Simulation summary

compound	symmetry	case	method	remark	result
a free-standing (111) film of 5 cation layers cut from rhombohedral (R3) HfO2	-	indexed on a 5.1 × 5.1 × 5.1 Å cell, with 2 H2O taken up on each face per 44 Å² cell, faces named by its polarization as cut	r2SCAN+rVV10	not checked against measurements; the film left that phase as it relaxed, and what it became depends on the search	cation sublattice layer spacing L1–L2 (L1 at the positive face of the polarization P) 3.119 Å; cation sublattice layer spacing L2–L3 (L1 at the positive face of the polarization P) 3.111 Å; cation sublattice layer spacing L3–L4 (L1 at the positive face of the polarization P) 3.111 Å; cation sublattice layer spacing L4–L5 (L1 at the positive face of the polarization P) 3.118 Å
orthorhombic TiSi2	Fddd	unsupported (001) film with a thickness of 0.64 nm, made, with a the shortest axis and c the longest, 3 atomic layers, with 5.1 N atoms/nm² adsorbed in an ordered layer on the top face	PBEsol on rescaled r2SCAN geometries	-	N(E_F) per atom of the conductor 0.465 states/(eV atom)
gas-phase reaction Al(CH3CH(CH2)CH3)2(EtCp) → Al(CH3CH(CH2)CH3)(EtCp)(CH3) + CH3CHCH2	-	-	RPBE//PBE0-D3(BJ)	the same calculation in ωB97M-V missed its lab check on main-group barriers; a bond opens before this saddle, over an unknown barrier	ΔH‡ at 298 K for one step 153.3 kJ mol⁻¹
amorphous ternary oxide containing indium and zinc in a mole ratio of 1 to 1	-	O atom (bonded to 3 In and 1 Zn; 3.37 Å from the defect) at an O vacancy (charge 0; the missing O was bonded to 4 In; nearest metals In at 1.9 Å, In at 2.1 Å, In at 2.2 Å, In at 2.4 Å and Zn at 3.5 Å)	r2SCAN meta-GGA	such values missed their lab check; a learned potential made the glass; it may ionize in a larger cell	¹⁷O quadrupolar coupling constant C_Q -3.06 MHz; η (EFG) 0.85
C–Ba pair (neutral atoms, isolated)	-	lowest electronic state found, head-on collision, by centre-of-mass energy	scalar-relativistic PBE0	not checked against measurements	closest-approach distance at 1000 eV 0.4398 Å; closest-approach distance at 3000 eV 0.2794 Å
orthorhombic antipolar polymorph of Hf0.5Zr0.5O2 with Pbca symmetry	-	clamped to the polar phase's (001) plane at +3% biaxial strain, in its own lowest orientation, one quasi-random Hf16Zr16O64 cell	DFT-LDA	not checked against measurements	shortest pseudocubic lattice parameter 4.841 Å; intermediate pseudo-cubic cell parameter 5.147 Å; long-axis lattice parameter of the pseudocubic cell 5.354 Å
cubic Mo	Im-3m	random substitution of molybdenum by phosphorus, 6.0 per 100 lattice sites	DFT (PBEsol)	-	closest P···P contact 3.04 Å; minimum P–Mo nearest-neighbor distance 2.46 Å; closest Mo···Mo contact 2.60 Å
the reaction CH2CH2CH2C* → CHCH2CH2C* + H* on Ru(0001)	-	-	r2SCAN+rVV10//rev-vdW-DF2	not checked against measurements	ΔE_rxn (species adsorbed separately) -0.24 eV
amorphous Hf2Si2O5N2	-	reaction Hf-N + H2O → Hf-OH + H-N of one molecule with one Hf-N bond, at one 2.08 Å bond picked as typical, with the attacked Hf bonded to 5 O and 2 N, and the leaving N to 1 Si and 2 Hf at angles of 106° and 122° to the bond	rev-vdW-DF2 on r2SCAN+rVV10 geometries	the same calculation in r2SCAN+rVV10 missed its lab check on reaction energies; a learned potential made the glass; other bonds change too; the search is unsure in glasses with a metal; the attacked bond doesn't fully break	ΔE_r with respect to the isolated gas molecule and the empty glass host (exothermic if < 0) 0.36 eV
amorphous SiO2 capped with amorphous HfO2	-	Hf atom (bonded to 8 O at 2.07 to 2.54 Å; 1.5 Å into the amorphous HfO2 from the interface) in a stack	PBEsol ΔSCF on HSE06 geometries	atoms' shifts narrowly missed their lab check; one small model of the interface; the frozen core made Hf's shifts 21% too large in test molecules	core-level shift (CLS) of Hf 4f from its mean binding energy at interior sites of the amorphous HfO2 0.49 eV; Hf 4f binding-energy shift in the initial-state approximation, referenced to the mean line inside the amorphous HfO2 layer 0.49 eV; final-state (relaxation) component of the Hf 4f chemical shift referenced to the mean peak position inside the amorphous HfO2 0.00 eV
an O vacancy near the interface of amorphous Al2O3 on amorphous InGa3Zn2O8	-	3.0 Å into the amorphous Al2O3 from interface 1, at a site bonded to 3 Al	TASK	one site in one model; a nearby site is lower; a lower state of another sort isn't counted; a lower structure may be missing; the same calculation in HSE06 missed its lab check	U_eff (q = +1) -0.25 eV
the reaction H2* + F* → HF* + H* on Mo/N-terminated β-Mo2N(001)	-	-	rev-vdW-DF2	not checked against measurements	ΔE_rxn (species adsorbed separately) 1.05 eV
gaseous Mg(thd)⁺	-	singlet, cation of: (2,2,6,6-tetramethyl-3,5-heptanedionato)magnesium	ωB97X-D3(BJ)	-	ZPVE 7.767 eV
monoclinic As2Se3	P2_1/c	point defect F_i	r2SCAN+rVV10	-	Q_Bader(F), q = +1 -0.70 e; Q_Bader(F), q = -1 -0.74 e
porous OSG (SiCOH) network of composition Si27C18O45H54 with three Si atoms for every two methyl groups	-	reaction Si-O + HF → Si-F + H-O of one molecule with one Si-O bond, at one 1.63 Å bond picked as typical, with the attacked Si bonded to 3 O and 1 C, and the leaving O to 2 Si at an angle of 133° to the bond, in the product	r2SCAN+rVV10	the glass is a bond-switching model	atoms-in-molecules (AIM) charge on the Si undergoing attack 3.16 e; Bader charge q(O) of the leaving atom -1.47 e; AIM charge on the fluorine atom from the reactant molecule -0.86 e; Bader charge on the transferred H atom 0.66 e
wurtzite AlN	P63mc	Be on Al's site, charge -1, no free-carrier scattering, 1e20 defects/cm³, 300 K, relaxation-time approximation	r2SCAN + T-matrix and Boltzmann transport	this method missed its lab check on dopants that give free carriers; the defect's scattering is probably a little low	frequency below which phonons contribute 50% of κ_L 4.4 THz; MFP at the 50% point of the phonon thermal conductivity accumulation function 410 nm